First-principles data

We ran r2SCAN on Bi2Ba5O2(110) [C2/m] (10.3 Å film) and found that its calculated E_g is 0.77 eV.
When Sb incorporated on the vanadium sublattice (Sb_V) in VY2O5 [C2/c] (1 in 4) is calculated with r2SCAN+rVV10, the substitution energy is 3.75 eV.